Calculated properties

Calculations on Ag substituting for Si in 4H-silicon carbide (4H polytype, charge 0, spin 3/2, on the hexagonal site of Si, about C3v symmetry, nucleus: Si with 4 C at 1.88 to 1.89 Å, 6.18 Å from the atom with the most spin, mean of 3 alike) with r²SCAN on HSE06 geometries (remark: the isotropic part lacks core polarization) yield an isotropic ²⁹Si hyperfine parameter A$_{iso}$ of -1.02 MHz and an anisotropic ²⁹Si hyperfine constant b (A∥ = a + 2b) of -0.33 MHz.